Crystal, Space group, Case, Theory, Remark, Result
Si-I, -, "Sb–Se complex (Sb_{Si}–Se_{Si}), net spin 0 μB at charge +1 and 1 μB at charge 0", HSE06, "it has rearranged away from the named sites; such barriers missed their lab check, and real ones can be far lower", Marcus barrier for conduction-band electron capture by the +1 charge state 0.02 eV
monoclinic HfO2, P21/c, "Ag on Hf's site, net spin 1 μB at charge +2 and 0 μB at charge +1, in a metastable form at charge +1", HSE06, "the host also self-traps holes; from an extrapolated curve; such barriers missed their lab check, and real ones can be far lower", "Marcus-theory energy barrier to hole capture, initial charge +1 0.16 eV"